Relaxed structures from a DFT study of N on O's site next to Ti on Hf's site in HfZrO4 (Pc)

They can include metastable forms and reference structures, such as a clean host or a free molecule. Learned potentials proposed many of the starting structures, and made any amorphous part.

A periodic cell (Hf23NO95TiZr24, charge +3), relaxed in HSE06:
144
Lattice="-5.2703 -10.0914 5.0721 -5.2277 5.0457 -10.1443 5.2845 -5.0457 -10.1443" pbc="T T T"
Zr -0.091 -1.16 -17.723
O -1.373 -4.845 -16.477
O -1.381 0.184 -16.449
O -0.676 -2.15 -15.934
Hf -2.419 -6.216 -15.209
Hf 0.223 -3.826 -15.25
Hf -2.439 -1.181 -15.205
O -1.164 -4.822 -13.981
O -3.79 -5.223 -13.934
O -3.804 -0.176 -13.946
O -1.187 0.154 -13.926
O -4.441 -7.908 -13.352
O -1.826 -7.196 -13.362
O -4.513 -2.859 -13.425
O 0.731 -2.898 -13.403
O -1.901 -2.184 -13.413
Zr -2.672 -8.933 -12.757
Zr -0.045 -6.125 -12.835
Zr -5.36 -6.227 -12.67
Zr 2.523 -3.86 -12.663
Zr -2.768 -3.849 -12.686
Zr -0.144 -1.237 -12.653
Zr -2.773 1.178 -12.652
O -3.97 -10.072 -11.378
O -1.322 -9.846 -11.395
O -3.98 -5.233 -11.374
O 1.212 -5.246 -11.416
O -1.361 -4.981 -11.418
O 3.862 -4.872 -11.382
O -4.021 -0.198 -11.397
O -1.389 0.165 -11.395
O -3.304 -2.895 -10.85
O 1.939 -2.868 -10.859
O -5.95 -2.19 -10.886
O -0.715 -2.234 -10.88
O -3.351 2.192 -10.873
O -5.819 -7.247 -10.843
O -2.746 -7.684 -10.671
Hf -2.403 -11.254 -10.137
Hf 0.251 -9.061 -10.063
Hf 2.821 -6.236 -10.132
Ti -2.506 -5.81 -10.136
Hf 0.225 -3.863 -10.131
Hf -5.081 -3.848 -10.121
Hf -2.443 -1.174 -10.132
Hf -5.072 1.168 -10.134
Hf -5.148 -8.963 -10.041
N -1.517 -7.499 -9.988
O -3.833 -10.315 -8.86
O -3.775 -5.186 -8.87
O 1.449 -5.222 -8.873
O -6.412 -4.888 -8.858
O -1.207 -4.874 -8.906
O 4.089 -4.869 -8.854
O -3.814 -0.169 -8.877
O -6.45 0.178 -8.874
O -1.181 0.184 -8.878
O -1.199 -9.953 -8.818
O -1.892 -7.324 -8.63
O 0.702 -7.898 -8.352
O -7.134 -7.262 -8.351
O -1.914 -12.288 -8.342
O -4.501 -7.933 -8.332
O 3.351 -7.218 -8.331
O -4.54 -2.852 -8.33
O 0.735 -2.865 -8.341
O -7.157 -2.189 -8.336
O -1.899 -2.162 -8.332
O -4.544 2.197 -8.34
Zr -0.143 -11.325 -7.551
Zr 2.493 -8.895 -7.583
Zr -5.39 -6.253 -7.582
Zr -0.083 -6.19 -7.585
Zr -8.016 -3.87 -7.592
Zr 2.503 -3.858 -7.589
Zr -2.766 -3.809 -7.565
Zr -5.397 -1.166 -7.593
Zr -0.126 -1.165 -7.603
Zr -2.767 1.193 -7.616
Zr -2.817 -9.024 -7.549
O -1.394 -4.882 -6.356
O -4.032 -10.299 -6.319
O 1.224 -10.273 -6.318
O -1.417 -9.948 -6.294
O -9.295 -5.235 -6.318
O -4.026 -5.224 -6.333
O 1.227 -5.224 -6.328
O -6.652 -4.871 -6.323
O -4.012 -0.152 -6.338
O -1.381 0.211 -6.331
O -3.353 -7.892 -5.851
O -0.761 -7.279 -5.912
O -0.705 -12.306 -5.766
O 1.898 -7.889 -5.805
O -5.979 -7.251 -5.801
O -8.581 -2.864 -5.765
O 1.953 -2.86 -5.784
O -3.342 -2.842 -5.788
O -5.96 -2.163 -5.774
O -0.708 -2.191 -5.81
O -3.357 2.265 -5.834
Hf -5.08 -8.921 -5.062
Hf 0.165 -8.917 -5.069
Hf -7.704 -6.239 -5.077
Hf -2.453 -6.218 -5.073
Hf -5.075 -3.863 -5.079
Hf 0.188 -3.85 -5.054
Hf -2.413 -1.164 -5.086
Hf 0.198 -13.978 -5.042
Hf -2.439 -11.29 -5.023
O -3.817 -10.268 -3.798
O -1.187 -9.917 -3.789
O -9.065 -5.24 -3.794
O -3.828 -5.204 -3.804
O -6.455 -4.857 -3.806
O -1.204 -4.863 -3.823
O -3.819 -0.168 -3.835
O -1.188 0.173 -3.798
O -4.529 -7.907 -3.281
O -7.162 -7.211 -3.263
O -1.906 -7.238 -3.305
O 0.702 -2.864 -3.265
O -4.567 -2.848 -3.265
O -1.937 -2.175 -3.275
O -1.885 -12.277 -3.235
Zr -2.765 -8.915 -2.521
Zr -5.388 -6.244 -2.534
Zr -0.163 -6.212 -2.544
Zr -2.797 -3.852 -2.531
Zr -0.164 -1.186 -2.52
O -4.025 -10.283 -1.254
O -3.995 -5.27 -1.253
O -1.422 -4.852 -1.264
O -1.387 -9.925 -1.246
O -3.34 -7.917 -0.721
O -5.964 -7.208 -0.708
O -3.563 -2.785 -0.749
O -0.798 -2.23 -0.741
Hf -2.436 -11.269 0.02
Hf -5.07 -8.919 0.008
Hf -2.436 -6.242 0
O -3.815 -10.279 1.27
O -3.849 -5.237 1.279
O -4.562 -7.928 1.824

A periodic cell (Hf23NO95TiZr24, charge +1), relaxed in HSE06:
144
Lattice="-5.2703 -10.0914 5.0721 -5.2277 5.0457 -10.1443 5.2845 -5.0457 -10.1443" pbc="T T T"
Zr -0.015 -1.151 -17.837
O -1.356 -0.047 -16.458
O -1.314 -4.833 -16.439
O 0.161 -2.459 -16.018
O -3.18 -2.831 -15.934
N 1.598 -2.761 -15.912
Hf -2.393 -6.211 -15.212
Ti 0.283 -4.143 -15.132
Hf -2.546 -1.103 -15.117
O -1.1 -4.88 -13.955
O -3.755 -5.199 -13.943
O -3.83 -0.147 -13.914
O -1.186 0.178 -13.949
O -1.866 -2.19 -13.467
O -4.504 -7.898 -13.428
O -1.885 -7.204 -13.401
O -4.487 -2.829 -13.436
O 0.69 -2.96 -13.349
Zr -2.74 -8.882 -12.668
Zr -5.379 -6.235 -12.675
Zr -2.732 -3.857 -12.667
Zr 2.487 -3.836 -12.676
Zr -0.112 -1.231 -12.679
Zr -0.112 -6.243 -12.64
Zr -2.743 1.214 -12.648
O -3.998 -10.221 -11.424
O -1.367 -9.887 -11.401
O -4.019 -5.23 -11.403
O 1.26 -5.237 -11.383
O -1.383 -4.867 -11.402
O 3.871 -4.854 -11.395
O -4.018 -0.19 -11.39
O -1.385 0.168 -11.407
O -3.322 -7.888 -10.857
O -5.984 -7.301 -10.911
O -3.329 -2.85 -10.887
O 1.938 -2.845 -10.862
O -5.976 -2.209 -10.872
O -0.703 -2.202 -10.864
O -3.323 2.196 -10.891
O -0.69 -7.231 -10.846
Hf -5.065 1.171 -10.155
Hf -2.424 -11.204 -10.121
Hf -5.058 -8.924 -10.126
Hf 0.216 -8.908 -10.128
Hf -2.427 -6.217 -10.129
Hf 2.841 -6.215 -10.125
Hf -5.057 -3.875 -10.14
Hf 0.215 -3.867 -10.132
Hf -2.429 -1.175 -10.137
O -3.829 -10.28 -8.868
O -1.182 -9.891 -8.868
O -3.806 -5.223 -8.875
O -6.436 -4.87 -8.883
O -1.168 -4.863 -8.873
O 4.096 -4.838 -8.871
O -3.81 -0.182 -8.853
O -6.433 0.177 -8.87
O -1.175 0.17 -8.885
O 1.474 -5.223 -8.846
O -4.491 2.202 -8.435
O -1.916 -12.25 -8.338
O -4.535 -7.912 -8.348
O 0.755 -7.902 -8.322
O -7.159 -7.216 -8.344
O -1.903 -7.217 -8.317
O 3.423 -7.227 -8.303
O -4.535 -2.866 -8.345
O 0.742 -2.871 -8.323
O -7.168 -2.173 -8.332
O -1.904 -2.184 -8.337
Zr -0.132 -11.26 -7.595
Zr -2.772 -8.903 -7.586
Zr 2.525 -8.904 -7.601
Zr -5.391 -6.223 -7.603
Zr -0.137 -6.225 -7.597
Zr -8.028 -3.861 -7.604
Zr -2.767 -3.866 -7.6
Zr 2.509 -3.87 -7.573
Zr -5.403 -1.19 -7.598
Zr -0.142 -1.181 -7.618
Zr -2.807 1.193 -7.611
O -4.022 -10.281 -6.33
O 1.258 -10.249 -6.327
O -1.385 -9.894 -6.327
O -9.279 -5.218 -6.334
O -4.027 -5.236 -6.329
O 1.2 -5.21 -6.3
O -6.651 -4.863 -6.336
O -1.407 -4.86 -6.323
O -4.041 -0.219 -6.282
O -1.44 0.199 -6.327
O -0.703 -12.264 -5.803
O -3.332 -7.903 -5.793
O -5.97 -7.247 -5.81
O -0.673 -7.229 -5.781
O -3.334 -2.869 -5.792
O 1.934 -2.886 -5.773
O -8.591 -2.836 -5.809
O -5.966 -2.198 -5.796
O -0.704 -2.176 -5.805
Hf 0.188 -13.936 -5.087
Hf -2.436 -11.257 -5.066
Hf -5.074 -8.925 -5.072
Hf 0.211 -8.911 -5.06
Hf -7.69 -6.224 -5.08
Hf -2.442 -6.223 -5.064
Hf -5.069 -3.878 -5.066
Hf 0.151 -3.845 -5.054
Hf -2.432 -1.195 -5.071
O -3.812 -10.266 -3.801
O -1.163 -9.909 -3.807
O -9.067 -5.211 -3.816
O -3.824 -5.235 -3.8
O -6.45 -4.873 -3.804
O -1.203 -4.871 -3.792
O -3.817 -0.204 -3.808
O -1.205 0.179 -3.801
O -1.921 -12.275 -3.268
O -4.558 -7.915 -3.267
O -7.182 -7.233 -3.282
O -1.922 -7.235 -3.264
O -4.553 -2.878 -3.256
O 0.703 -2.849 -3.264
O -1.919 -2.19 -3.273
Zr -2.792 -8.908 -2.522
Zr -5.425 -6.236 -2.531
Zr -0.179 -6.238 -2.507
Zr -2.789 -3.867 -2.527
Zr -0.161 -1.172 -2.523
O -4.058 -10.281 -1.256
O -1.423 -9.927 -1.258
O -4.055 -5.24 -1.249
O -1.427 -4.871 -1.25
O -3.396 -7.888 -0.732
O -6.11 -7.289 -0.747
O -3.342 -2.853 -0.712
O -0.725 -2.186 -0.725
Hf -2.469 -11.269 0.006
Hf -5.107 -8.922 0.005
Hf -2.475 -6.224 0.011
O -3.842 -10.263 1.263
O -3.836 -5.221 1.275
O -4.575 -7.902 1.795

A periodic cell (Hf23NO95TiZr24, charge -1), relaxed in HSE06:
144
Lattice="-5.2703 -10.0914 5.0721 -5.2277 5.0457 -10.1443 5.2845 -5.0457 -10.1443" pbc="T T T"
Zr -0.11 -1.181 -17.741
O -1.367 -4.858 -16.466
O -1.376 0.167 -16.474
O -0.677 -2.193 -15.932
Hf -2.411 -6.223 -15.203
Hf 0.205 -3.877 -15.203
Hf -2.418 -1.183 -15.203
O -3.792 -5.231 -13.92
O -1.155 -4.876 -13.939
O -3.782 -0.182 -13.932
O -1.159 0.18 -13.946
O -4.523 -7.913 -13.409
O -1.887 -7.229 -13.404
O -4.522 -2.858 -13.446
O 0.738 -2.868 -13.404
O -1.892 -2.186 -13.406
Zr -2.762 -8.905 -12.679
Zr -5.384 -6.2 -12.657
Zr -0.129 -6.233 -12.668
Zr 2.504 -3.863 -12.67
Zr -0.128 -1.186 -12.67
Zr -2.746 1.195 -12.671
Zr -2.794 -3.84 -12.617
O -4.014 -10.267 -11.4
O -1.389 -9.904 -11.406
O 1.243 -5.23 -11.395
O -1.4 -4.871 -11.395
O 3.875 -4.871 -11.402
O -4.024 -0.179 -11.39
O -1.392 0.176 -11.402
O -4.092 -5.171 -11.334
O -3.328 -7.88 -10.884
O -5.97 -7.271 -10.897
O -0.695 -7.233 -10.858
O 1.937 -2.856 -10.871
O -3.31 -2.827 -10.886
O -0.681 -2.189 -10.86
O -3.323 2.189 -10.859
O -5.925 -2.32 -10.794
Hf -2.431 -11.263 -10.143
Hf -5.06 -8.907 -10.138
Hf 0.2 -8.915 -10.144
Hf -2.451 -6.204 -10.134
Hf 2.832 -6.218 -10.132
Hf 0.203 -3.868 -10.133
Hf -2.442 -1.189 -10.139
Hf -5.055 1.173 -10.129
Ti -5.114 -3.902 -10.008
N -6.386 -4.787 -8.959
O -3.802 -10.27 -8.874
O -1.175 -9.913 -8.884
O -3.786 -5.194 -8.866
O 1.461 -5.22 -8.865
O -1.169 -4.862 -8.869
O 4.089 -4.876 -8.877
O -3.8 -0.175 -8.866
O -6.422 0.178 -8.866
O -1.173 0.19 -8.868
O -4.523 -7.894 -8.361
O -4.533 -2.862 -8.38
O -1.903 -12.274 -8.345
O 0.722 -7.916 -8.337
O -7.159 -7.219 -8.337
O -1.908 -7.215 -8.338
O 3.353 -7.232 -8.339
O 0.719 -2.867 -8.335
O -1.908 -2.172 -8.333
O -7.188 -2.127 -8.27
O -4.537 2.179 -8.334
Zr -0.133 -11.28 -7.612
Zr -2.773 -8.898 -7.604
Zr 2.498 -8.918 -7.605
Zr -5.398 -6.172 -7.649
Zr -0.134 -6.228 -7.599
Zr -7.995 -3.885 -7.635
Zr -2.765 -3.858 -7.605
Zr 2.496 -3.843 -7.584
Zr -5.387 -1.193 -7.597
Zr -0.14 -1.18 -7.602
Zr -2.766 1.187 -7.597
O -1.394 -9.912 -6.352
O -4.029 -10.266 -6.337
O 1.236 -10.284 -6.328
O -9.272 -5.234 -6.336
O -4.018 -5.223 -6.327
O 1.226 -5.237 -6.319
O -6.645 -4.857 -6.33
O -1.396 -4.861 -6.32
O -4.028 -0.18 -6.323
O -1.41 0.181 -6.324
O -0.706 -12.289 -5.816
O -3.329 -7.904 -5.787
O 1.924 -7.903 -5.808
O -5.97 -7.236 -5.798
O -0.711 -7.245 -5.802
O -8.579 -2.862 -5.775
O 1.912 -2.857 -5.792
O -3.347 -2.843 -5.811
O -5.951 -2.185 -5.778
O -0.714 -2.194 -5.79
O -3.34 2.194 -5.791
Hf 0.202 -13.954 -5.066
Hf -2.436 -11.263 -5.078
Hf -5.081 -8.905 -5.073
Hf 0.191 -8.923 -5.081
Hf -7.687 -6.222 -5.075
Hf -2.434 -6.223 -5.059
Hf -5.064 -3.872 -5.063
Hf 0.192 -3.872 -5.056
Hf -2.445 -1.179 -5.064
O -3.821 -10.278 -3.811
O -1.189 -9.912 -3.842
O -9.072 -5.23 -3.803
O -3.807 -5.221 -3.8
O -6.442 -4.868 -3.805
O -1.174 -4.887 -3.779
O -3.817 -0.182 -3.795
O -1.199 0.177 -3.799
O -1.918 -12.278 -3.295
O -4.559 -7.905 -3.276
O -7.184 -7.218 -3.26
O -4.539 -2.873 -3.256
O 0.705 -2.874 -3.252
O -1.92 -2.192 -3.268
O -1.917 -7.227 -3.245
Zr -2.784 -8.921 -2.54
Zr -0.139 -6.269 -2.49
Zr -5.407 -6.228 -2.528
Zr -2.768 -3.878 -2.512
Zr -0.15 -1.183 -2.531
O -1.474 -9.974 -1.354
O -4.07 -10.263 -1.263
O -4.045 -5.231 -1.257
O -1.414 -4.929 -1.234
O -3.359 -7.906 -0.726
O -5.984 -7.236 -0.728
O -3.342 -2.86 -0.717
O -0.73 -2.21 -0.732
Hf -2.431 -11.225 -0.001
Hf -5.094 -8.919 0.004
Hf -2.445 -6.268 0.034
O -3.858 -10.288 1.263
O -3.83 -5.227 1.263
O -4.555 -7.914 1.793

A periodic cell (Hf23NO95TiZr24, charge +3), relaxed in DD-r2SCAN (20.5% exact exchange):
144
Lattice="-5.2573 -10.0683 5.0593 -5.2122 5.0342 -10.1186 5.2723 -5.0342 -10.1186" pbc="T T T"
Zr -0.086 -1.155 -17.68
O -1.356 -4.828 -16.435
O -1.364 0.189 -16.41
O -0.666 -2.141 -15.882
Hf -2.409 -6.199 -15.173
Hf 0.226 -3.82 -15.212
Hf -2.426 -1.173 -15.17
O -3.782 -5.215 -13.904
O -1.164 -4.804 -13.946
O -3.795 -0.181 -13.916
O -1.182 0.165 -13.898
O -4.504 -2.861 -13.383
O 0.726 -2.899 -13.362
O -1.9 -2.165 -13.372
O -4.437 -7.898 -13.311
O -1.827 -7.169 -13.32
Zr -0.042 -6.114 -12.8
Zr -2.664 -8.911 -12.725
Zr -2.754 -3.84 -12.657
Zr -5.342 -6.209 -12.641
Zr 2.521 -3.851 -12.634
Zr -0.137 -1.229 -12.625
Zr -2.759 1.176 -12.624
O -1.309 -9.819 -11.369
O 1.22 -5.234 -11.389
O -1.349 -4.967 -11.387
O 3.864 -4.856 -11.356
O -3.998 -0.2 -11.371
O -1.373 0.169 -11.37
O -3.949 -10.058 -11.35
O -3.961 -5.221 -11.348
O -5.798 -7.222 -10.805
O -3.288 -2.892 -10.81
O 1.94 -2.865 -10.82
O -5.927 -2.178 -10.847
O -0.708 -2.224 -10.844
O -3.335 2.184 -10.834
O -2.751 -7.676 -10.64
Hf -2.395 -11.226 -10.114
Hf 2.816 -6.216 -10.11
Ti -2.502 -5.797 -10.113
Hf 0.226 -3.855 -10.109
Hf -5.066 -3.839 -10.098
Hf -2.433 -1.168 -10.11
Hf -5.056 1.165 -10.111
Hf 0.252 -9.042 -10.041
Hf -5.124 -8.939 -10.021
N -1.513 -7.482 -9.967
O -3.771 -5.183 -8.851
O 1.44 -5.217 -8.856
O -1.211 -4.855 -8.888
O -3.809 -0.176 -8.86
O -6.438 0.187 -8.856
O -1.182 0.192 -8.861
O -3.823 -10.294 -8.842
O -1.198 -9.923 -8.801
O -6.4 -4.867 -8.841
O 4.073 -4.849 -8.837
O -1.885 -7.3 -8.606
O -1.913 -12.247 -8.313
O -4.489 -7.92 -8.305
O 0.696 -7.889 -8.326
O -7.119 -7.231 -8.322
O 3.337 -7.188 -8.303
O -4.534 -2.856 -8.299
O 0.725 -2.87 -8.312
O -7.143 -2.171 -8.306
O -1.9 -2.145 -8.303
O -4.537 2.182 -8.311
Zr 2.491 -8.875 -7.566
Zr -5.372 -6.234 -7.566
Zr -0.08 -6.175 -7.569
Zr -7.991 -3.862 -7.576
Zr 2.5 -3.849 -7.574
Zr -5.379 -1.161 -7.576
Zr -0.122 -1.16 -7.586
Zr -2.756 1.189 -7.6
Zr -0.138 -11.296 -7.535
Zr -2.8 -9.001 -7.532
Zr -2.755 -3.8 -7.548
O -4.01 -10.278 -6.304
O 1.232 -10.251 -6.304
O -1.402 -9.921 -6.28
O -9.259 -5.225 -6.304
O -4.004 -5.215 -6.318
O 1.234 -5.215 -6.315
O -6.624 -4.855 -6.309
O -1.38 -4.866 -6.341
O -3.99 -0.155 -6.323
O -1.367 0.215 -6.318
O -0.756 -7.26 -5.889
O -3.338 -7.875 -5.826
O 1.898 -7.872 -5.78
O -5.957 -7.229 -5.776
O 1.954 -2.857 -5.76
O -3.326 -2.838 -5.763
O -0.7 -2.181 -5.785
O -3.342 2.255 -5.809
O -0.698 -12.273 -5.74
O -8.553 -2.86 -5.739
O -5.937 -2.152 -5.747
Hf -5.065 -8.902 -5.052
Hf 0.167 -8.897 -5.059
Hf -7.681 -6.22 -5.066
Hf -2.445 -6.2 -5.061
Hf -5.06 -3.856 -5.069
Hf -2.406 -1.157 -5.076
Hf 0.198 -13.947 -5.033
Hf -2.431 -11.26 -5.014
Hf 0.189 -3.842 -5.045
O -3.812 -10.251 -3.793
O -1.189 -9.885 -3.785
O -9.047 -5.234 -3.788
O -3.822 -5.198 -3.799
O -6.441 -4.84 -3.803
O -1.206 -4.843 -3.818
O -3.812 -0.172 -3.831
O -1.19 0.182 -3.795
O -4.523 -7.899 -3.265
O -1.906 -7.209 -3.289
O -1.937 -2.156 -3.259
O -1.889 -12.236 -3.218
O -7.149 -7.182 -3.246
O -4.561 -2.852 -3.25
O 0.695 -2.867 -3.249
Zr -2.755 -8.894 -2.517
Zr -5.371 -6.226 -2.531
Zr -0.159 -6.194 -2.539
Zr -2.785 -3.842 -2.528
Zr -0.159 -1.18 -2.518
O -4.004 -10.261 -1.253
O -3.976 -5.258 -1.251
O -1.41 -4.836 -1.261
O -1.375 -9.896 -1.245
O -3.326 -7.901 -0.708
O -5.943 -7.186 -0.696
O -3.552 -2.777 -0.74
O -0.792 -2.22 -0.731
Hf -2.429 -11.239 0.016
Hf -5.055 -8.899 0.005
Hf -2.429 -6.224 -0.001
O -3.811 -10.262 1.262
O -3.845 -5.232 1.271
O -4.556 -7.921 1.827

A periodic cell (Hf23NO95TiZr24, charge +1), relaxed in DD-r2SCAN (20.5% exact exchange):
144
Lattice="-5.2573 -10.0683 5.0593 -5.2122 5.0342 -10.1186 5.2723 -5.0342 -10.1186" pbc="T T T"
Zr -0.01 -1.152 -17.79
O -1.295 -4.818 -16.399
O -1.338 -0.038 -16.415
O 0.148 -2.436 -15.958
O -3.163 -2.831 -15.882
N 1.592 -2.753 -15.859
Hf -2.383 -6.196 -15.176
Ti 0.282 -4.135 -15.099
Hf -2.527 -1.102 -15.084
O -3.75 -5.198 -13.913
O -1.104 -4.862 -13.923
O -3.819 -0.157 -13.887
O -1.184 0.185 -13.917
O -4.495 -7.892 -13.386
O -1.883 -7.177 -13.358
O -4.478 -2.837 -13.393
O -1.863 -2.175 -13.423
O 0.684 -2.967 -13.303
Zr -2.726 -8.864 -12.641
Zr -5.358 -6.219 -12.647
Zr -0.106 -6.227 -12.61
Zr -2.719 -3.853 -12.639
Zr 2.487 -3.831 -12.646
Zr -0.105 -1.227 -12.648
Zr -2.73 1.207 -12.62
O -3.973 -10.199 -11.398
O -1.35 -9.862 -11.374
O -3.994 -5.222 -11.376
O 1.27 -5.23 -11.357
O -1.365 -4.852 -11.374
O 3.874 -4.84 -11.367
O -3.994 -0.194 -11.366
O -1.368 0.17 -11.379
O -5.961 -7.28 -10.874
O -3.306 2.185 -10.852
O -3.305 -7.875 -10.818
O -0.68 -7.211 -10.807
O -3.312 -2.849 -10.848
O 1.942 -2.844 -10.823
O -5.952 -2.2 -10.833
O -0.692 -2.192 -10.822
Hf -2.414 -11.175 -10.098
Hf -5.041 -8.907 -10.105
Hf 0.219 -8.89 -10.105
Hf -2.416 -6.201 -10.106
Hf 2.838 -6.199 -10.102
Hf -5.039 -3.87 -10.117
Hf 0.219 -3.862 -10.108
Hf -2.419 -1.171 -10.114
Hf -5.047 1.164 -10.133
O -3.822 -10.265 -8.851
O -1.183 -9.862 -8.851
O -3.8 -5.22 -8.858
O -6.423 -4.851 -8.865
O -1.168 -4.845 -8.855
O 4.082 -4.822 -8.851
O -6.419 0.183 -8.853
O -1.178 0.179 -8.865
O 1.467 -5.219 -8.83
O -3.804 -0.19 -8.837
O -4.486 2.182 -8.405
O -1.915 -12.211 -8.308
O -4.527 -7.905 -8.318
O 0.748 -7.896 -8.291
O -7.144 -7.189 -8.315
O -1.902 -7.19 -8.287
O 3.408 -7.201 -8.274
O -4.527 -2.872 -8.315
O 0.736 -2.876 -8.293
O -7.154 -2.158 -8.302
O -1.904 -2.168 -8.306
Zr -0.127 -11.234 -7.577
Zr -2.76 -8.884 -7.57
Zr 2.523 -8.886 -7.585
Zr -5.372 -6.208 -7.587
Zr -0.131 -6.21 -7.581
Zr -8.002 -3.856 -7.588
Zr -2.754 -3.86 -7.584
Zr 2.508 -3.863 -7.556
Zr -5.383 -1.187 -7.582
Zr -0.137 -1.178 -7.6
Zr -2.795 1.186 -7.596
O -3.999 -10.261 -6.316
O 1.268 -10.231 -6.313
O -1.368 -9.868 -6.313
O -9.243 -5.212 -6.32
O -4.004 -5.229 -6.314
O 1.211 -5.204 -6.288
O -6.621 -4.848 -6.321
O -1.39 -4.846 -6.308
O -4.017 -0.22 -6.271
O -1.425 0.2 -6.312
O -0.693 -12.232 -5.777
O -3.316 -7.89 -5.767
O -5.947 -7.227 -5.785
O -0.664 -7.209 -5.755
O -3.318 -2.867 -5.767
O -8.56 -2.836 -5.783
O -5.942 -2.189 -5.77
O -0.695 -2.168 -5.778
O 1.936 -2.884 -5.747
Hf 0.191 -13.909 -5.076
Hf -2.427 -11.23 -5.056
Hf -5.059 -8.908 -5.062
Hf 0.213 -8.894 -5.051
Hf -7.667 -6.208 -5.071
Hf -2.432 -6.207 -5.054
Hf -5.052 -3.872 -5.056
Hf -2.422 -1.192 -5.06
Hf 0.155 -3.841 -5.045
O -3.808 -10.251 -3.797
O -1.166 -9.879 -3.802
O -9.046 -5.207 -3.813
O -3.818 -5.231 -3.796
O -6.437 -4.855 -3.8
O -1.203 -4.853 -3.787
O -3.814 -0.212 -3.805
O -1.208 0.186 -3.796
O -1.921 -12.236 -3.252
O -4.551 -7.909 -3.25
O -7.17 -7.206 -3.266
O -1.92 -2.174 -3.255
O -1.922 -7.208 -3.248
O -4.546 -2.883 -3.239
O 0.696 -2.857 -3.247
Zr -2.78 -8.891 -2.52
Zr -5.406 -6.221 -2.528
Zr -0.173 -6.224 -2.505
Zr -2.778 -3.861 -2.523
Zr -0.156 -1.17 -2.52
O -4.036 -10.262 -1.255
O -1.407 -9.9 -1.256
O -4.034 -5.233 -1.247
O -1.413 -4.857 -1.249
O -3.382 -7.875 -0.719
O -6.091 -7.272 -0.736
O -3.327 -2.852 -0.699
O -0.716 -2.178 -0.712
Hf -2.459 -11.241 0.003
Hf -5.092 -8.906 0.003
Hf -2.466 -6.209 0.008
O -3.838 -10.249 1.255
O -3.832 -5.218 1.267
O -4.569 -7.897 1.798
